Calculated properties

Within r2SCAN+rVV10, Bi$_{4}$Se$_{5}$ [R$\bar{3}$m] is found to have a magnetization M of 0.00 μB per atom.
Within HSE06 hybrid DFT, Cu$_{3}$NiO$_{6}$ [C2/m] is found to have a ΔE$_{f}$ of -0.46 eV per atom.
Within r2SCAN+rVV10, SbAs [P2/m] is found to have a mass per unit volume of 6.08 g/cm^3, an atomisation energy per atom of 2.90 eV per atom and a N(E$_{F}$) of 0.119 per eV per atom. In experiments on SbAs (allemontite, R-3m), the density is 6 g/cm³.
Within r2SCAN meta-GGA, the hexagonal Laves phase NbFe$_{2}$ (20$\bar{2}$1) surface is found to have an E$_{surf}$ of 2.69 J/m2.